Simulation summary

Co replacing Si at the (110) twin boundary in NiSi with the MnP structure, one Si atom replaced by solute per 0.68 nm² of GB, 1.9 Å from the boundary plane | DFT (r2SCAN) (remark: not checked against measurements) | segregation energy relative to a substitutional site in bulk NiSi (negative = favorable segregation): -0.24 eV